First-principles data

| formula | symmetry | case | method | remark | result | expt. |
|---|---|---|---|---|---|---|
| MoReSe4 | #8 | two-dimensional (2D) nanosheet, 2 layers thick | PBE+D3(BJ) | - | cleavage energy 0.6 J/m2 | - |
| Ge2Sb2Te5 | Cm | (010) surface, 12.0 Å film | PET-MAD-S 1.6 (machine-learned potential) | - | E_surf 0.1 J/m2 | - |
| Hf2Ti2P3 | #146 | neutral interstitial phosphorus (P_i), 28-atom host supercell | PBE | - | density of states within about 0.4 eV of the Fermi energy 0.579 states/eV per atom | - |
| Ba5SrO6 | #12 | neutral barium-site vacancy (VBa) (site 1 of 3), 24-site supercell, all Δμ = 0 relative to the elemental phases | MACE-MPA-0 (machine-learned potential) | - | energy of formation 5.3 eV | - |
| C15 CsBi2 | - | neutral interstitial bismuth (Bi_i), 24-atom cell, Cs-rich growth conditions | WC | doubtful: it includes the strain energy of another functional's geometry | energy of formation 2.8 eV | - |
| CuNbO3 | #12 | (100) facet, film thickness 5.1 Å | HSE06 | - | calculated band gap Eg 3.1 eV | bulk CuNbO3 (phase not stated): band gap 2.0 eV (approximate) |
| KTlAg6Se4 | #8 | - | HSE03 | doubtful: it includes the strain energy of another functional's geometry | mixing energy relative to KAg3Se2 and TlAg3Se2 in the C2/m structure -1.226 meV atom⁻¹ | - |
| theta-aluminium oxide | #12 | - | PBE | doubtful: it includes the strain energy of another functional's geometry | formation energy from the elements -3.0 eV per atom | Al2O3 (alpha, R-3c): formation enthalpy -400 kcal/mol (298 K) |